Computed values

With harmonic transition-state theory on RPBE//rev-vdW-DF2, we obtain for the formation of 2 OH* from H₂O₂* on Mo(110) at a precoverage of 4.5 N(CH₃)₂ nm⁻² (1.12 nm² cell) (remark: the layer rearranges into a higher form than its reference, and a lower one may exist; only an estimate, as no saddle converged; the reactant is unbound in this method, so this means little) a log10 of the forward rate constant in s⁻¹ at 200 °C of 12.1, a log10 of the forward rate constant in s⁻¹ at 300 °C of 12.2 and a log10 of the forward rate constant in s⁻¹ at 400 °C of 12.3.
Calculations on an unsupported Ø 0.65 nm nanowire with [111] axial orientation, made of tantalum nitride in No. 225 (24 atoms per repeat, as Ta12N12) with PBEsol + non-self-consistent spin-orbit coupling on rescaled r²SCAN geometries (remark: partly reconstructed from the ideal cut; functionals differ widely on its moments) yield a broadened density of states at the Fermi level (EF in the band gap) of 0.0289 states/(eV atom).